{"formula": "two-atom system of uncharged Na and K in free space", "case": "collision: head-on, energy: CM frame, electronic state: lowest found", "xc": "scalar-relativistic Hartree-Fock", "remark": "not checked against measurements", "internuclear separation at closest approach for E = 1000 eV [Å]": 0.4023, "internuclear separation at closest approach for E = 3000 eV [Å]": 0.2431}
{"formula": "O-deficient orthorhombic Pca2_1 ZrO2 with uncompensated vacancies on 4.69% of the O sites", "case": "no external stress, supercell composition Zr32O61", "xc": "DFT-LDA", "remark": "not checked against measurements", "VRH bulk modulus [GPa]": 204, "isotropic aggregate shear modulus, (GV + GR)/2 [GPa]": 104}